Simulation summary

DFT-HSE06 gives interstitial magnesium (Mg_i) in 2H-MoS2 a shortest Mg–S separation, defect charge +2 of 2.48 Å, a shortest Mg–S separation, defect charge +1 of 2.48 Å and a shortest Mg–S separation, defect charge 0 of 2.47 Å. DFT-HSE06 gives Mg on W's site in free-standing monolayer 2H-WS2 (remark: such sites, shapes and spins missed their lab check) a distance from Mg to the nearest S atom, charge state q = -1 of 2.50 Å, a Mg Bader charge, charge state -1 of 1.68 e, a distance from Mg to the nearest S atom, charge state q = -2 of 2.49 Å and a Mg Bader charge, charge state -2 of 1.69 e.